Simulation summary

According to rev-vdW-DF2, Ru(10-15) with adsorbed CH3CH2CH2C has a shortest bond from adsorbate C to surface Ru of 2.13 Å, a shortest bond from adsorbate H to surface Ru of 2.02 Å, a longest C-C bond length within the adsorbate of 1.53 Å and a C-H bond length within the adsorbate of 1.14 Å.